Crystal	Case	Functional	Remark	Electric quadrupole coupling constant C_Q of the O-17 nucleus [MHz]	EFG asymmetry parameter η
underdense amorphous InGaZnO$_4$ of density 4.75 g/cm³	O atom (bonded to 1 In, 1 Ga and 1 Zn; 3.94 Å from the defect) at an O vacancy holding one H (charge +1; as H on metal; the missing O was bonded to 1 In, 2 Ga and 1 Zn; nearest metals Ga at 1.9 Å, Ga at 2.2 Å, In at 2.3 Å, Zn at 2.5 Å and Ga at 3.0 Å)	DFT-r2SCAN	such values missed their lab check; a learned potential made the glass	6.31	0.27